Simulation summary

Al₁₀MoNb (R-3), V_Mo⁰ center, 48-atom host supercell / DFT-r2SCAN / avg. 1NN radial relaxation around the defect (+ outward, − inward) 0.014 Å / maximum host-atom displacement 0.101 Å
strontium lanthanum gallate (I4mm), V_O⁰ center (next to 2 Ga), 35-atom host supercell / DFT-PBEsol / avg. 1NN radial relaxation around the defect (+ outward, − inward) -0.220 Å / maximum host-atom displacement 0.221 Å
MgCd2S2Se (Cm), neutral Mg vacancy, under -2.4% of biaxial strain in the (11-20) plane (on the ordered crystal's own axes), 24-atom cell / DFT-PBEsol / avg. 1NN radial relaxation around the defect (+ outward, − inward) -0.045 Å / maximum host-atom displacement 0.250 Å
PdPtS₂Se₂ (P-1), S_Se⁰ center (next to 2 Pd and 1 Se), 24-atom host supercell / rev-vdW-DF2 / avg. 1NN radial relaxation around the defect (+ outward, − inward) -0.039 Å / maximum host-atom displacement 0.062 Å
Al₃As₂P (Imm2), As_P⁰ center, 30-atom host supercell / DFT-r2SCAN / avg. 1NN radial relaxation around the defect (+ outward, − inward) 0.061 Å / maximum host-atom displacement 0.063 Å
CN₃Zr₆ (R3), V_N⁰ center (site 1 of 3), 30-atom host supercell / DFT-PBE / avg. 1NN radial relaxation around the defect (+ outward, − inward) 0.062 Å / maximum host-atom displacement 0.067 Å
MnP-type palladium monosilicide (Pnma), V_Si⁰ center, 32-atom host supercell / DFT-PBE / avg. 1NN radial relaxation around the defect (+ outward, − inward) 0.007 Å / maximum host-atom displacement 0.101 Å
PtS₃Se₃Sn₂ (Cm), V_Pt⁰ center, 36-atom host supercell / r²SCAN+rVV10 / avg. 1NN radial relaxation around the defect (+ outward, − inward) 0.107 Å / maximum host-atom displacement 0.485 Å
InNi₄Sb (P-6m2), In_Sb⁰ center, 36-atom host supercell / DFT-PBE / avg. 1NN radial relaxation around the defect (+ outward, − inward) 0.031 Å / maximum host-atom displacement 0.079 Å
Al₅As₆Ga (C2/m), Ga_Al⁰ center (site 2 of 3), 36-atom host supercell / DFT-PBE / avg. 1NN radial relaxation around the defect (+ outward, − inward) 0.034 Å / maximum host-atom displacement 0.040 Å
Ge₄Sn (Cm), V_Sn⁰ center, 30-atom host supercell / DFT-PBEsol / avg. 1NN radial relaxation around the defect (+ outward, − inward) -0.514 Å / maximum host-atom displacement 0.603 Å
CdTi₂ (I4/mmm), V_Ti⁰ center, 27-atom host supercell / DFT-r2SCAN / avg. 1NN radial relaxation around the defect (+ outward, − inward) -0.026 Å / maximum host-atom displacement 0.056 Å
C₂GeSi₅ (Pmm2), V_C⁰ center (site 2 of 2), 32-atom host supercell / DFT-PBE / avg. 1NN radial relaxation around the defect (+ outward, − inward) -0.128 Å / maximum host-atom displacement 0.802 Å
MoSSe (P3m1), V_S⁰ center (site 4 of 4), 36-atom host supercell / PBE+D3(BJ) / avg. 1NN radial relaxation around the defect (+ outward, − inward) 0.006 Å / maximum host-atom displacement 0.087 Å
Janus SnSSe (P3m1), neutral S vacancy, 27-atom cell / PBE+D3(BJ) / avg. 1NN radial relaxation around the defect (+ outward, − inward) 0.073 Å / maximum host-atom displacement 0.789 Å
N₃Nb₂Ta (P-6m2), V_Ta⁰ center, 24-atom host supercell / DFT-PBEsol / avg. 1NN radial relaxation around the defect (+ outward, − inward) 0.085 Å / maximum host-atom displacement 0.111 Å
titanium monosilicide (Cmmm), V_Si⁰ center, 32-atom host supercell / DFT-PBE / avg. 1NN radial relaxation around the defect (+ outward, − inward) -0.019 Å / maximum host-atom displacement 0.063 Å
Al₂N₅Sc₃ (C2/m), V_N⁰ center (next to 1 Al and 5 Sc), 30-atom host supercell / DFT-PBEsol / avg. 1NN radial relaxation around the defect (+ outward, − inward) 0.060 Å / maximum host-atom displacement 0.084 Å
CdMgO₃Zn (Cm), V_Mg⁰ center, 24-atom supercell at +1% (11-20) epitaxial strain / DFT-PBEsol / avg. 1NN radial relaxation around the defect (+ outward, − inward) 0.164 Å / maximum host-atom displacement 0.188 Å
indium monosulfide (P-6m2), V_In⁰ center (site 2 of 2), 32-atom supercell at +3% (0001) epitaxial strain / PBE+D3(BJ) / avg. 1NN radial relaxation around the defect (+ outward, − inward) 0.129 Å / maximum host-atom displacement 1.192 Å
Li₂NbO₆Ta (R3), Li_Ta⁰ center, 40-atom host supercell / DFT-PBEsol / avg. 1NN radial relaxation around the defect (+ outward, − inward) 0.078 Å / maximum host-atom displacement 0.241 Å
MoSi2-type CuHf₂ (I4/mmm), Cu_Hf⁰ center, 27-atom supercell at -1% (001) epitaxial strain / DFT-PBEsol / avg. 1NN radial relaxation around the defect (+ outward, − inward) -0.051 Å / maximum host-atom displacement 0.112 Å
Ge₇Si₄Sn₃ (I-4m2), V_Sn⁰ center (site 2 of 2), 28-atom host supercell / DFT-PBE / avg. 1NN radial relaxation around the defect (+ outward, − inward) -0.327 Å / maximum host-atom displacement 0.327 Å
Ge₂SiSn (P1), Ge_Si⁰ center (site 1 of 3), 24-atom host supercell / DFT (LDA) / avg. 1NN radial relaxation around the defect (+ outward, − inward) 0.037 Å / maximum host-atom displacement 0.043 Å